Computed values

trigonal magnesium copper selenide MgCuSe2 [P3m1, no. 156]
functional: PET-MAD-S 1.6 (machine-learned potential)
Voigt–Reuss–Hill shear modulus: 14.64 GPa
aggregate Young's modulus Y (VRH): 40.25 GPa
elastic constant C11: 70.82 GPa
elastic constant C12: 43.43 GPa
elastic constant C13: 39.85 GPa
elastic constant C33: 95.10 GPa